Computed values

Task: estimate the r2SCAN+rVV10 result for the Ag_Ga + Ga_Ag antisite pair in tetragonal AgGaTe2 (space group I-42d) (charge: 0).
Answer: formation energy of a close antisite pair 1.13 eV

Q: What does DFT-HSE06 give for Ge on P's site in Ag2Cd3P10 (space group R3m) (site 3a at 0 0 0.53) (remark: further charges may be stable)?
A: The E(−1/0) - E_VBM is 0.49 eV and the E_CBM - E(−1/0) is 1.03 eV.

Task: estimate the DFT-r2SCAN result for the (0001) θ-Ni2Si surface (a half-occupied layer of Ni termination above NiSi).
Answer: surface energy per unit area 2.01 J m-2

Q: What does r2SCAN+rVV10 give for the (101) monoclinic HgZn2Te3 surface (space group Cc) (Te termination above HgZn2Te)?
A: The average surface formation energy is 0.37 J m-2 and the directionally averaged mean tensile surface stress f is 0.3 N/m.

Q: What does DFT-r2SCAN give for the (100) tetragonal TiPt5Ga surface (space group P4/mmm) (a half-occupied layer of TiPt2 termination above Pt3Ga)?
A: The electron work function is 4.96 eV.

Q: What does DFT-r2SCAN give for the (10-10) surface of wurtzite ZnSe (space group P63mc) (ending in ZnSe over ZnSe, from the bulk band edges)?
A: The E_vac − E_CBM is 4.02 eV.
When ZnSe (F-43m) is measured, the electron affinity is 3.9 eV.

Q: What does DFT-r2SCAN give for the (001) surface of SrRuO3 (space group C2/m) (ending in Sr over O)?
A: The half the trace of the surface stress tensor (tensile positive) is 1.7 N/m.

Q: What does DFT-HSE06 give for an In–In defect pair (In_Sn–In_Sn) in α-SnO (space group P4/nmm)?
A: The complex binding energy ((In_Sn-In_Sn)⁰ from In_Sn⁻¹ + In_Sn⁻¹ + 2 h⁺, positive = bound) is 0.63 eV, the complex binding energy ((In_Sn-In_Sn)⁻¹ from In_Sn⁻¹ + In_Sn⁻¹ + h⁺, positive = bound) is 0.30 eV and the complex binding energy ((In_Sn-In_Sn)⁻² from In_Sn⁻¹ + In_Sn⁻¹, positive = bound) is -0.17 eV.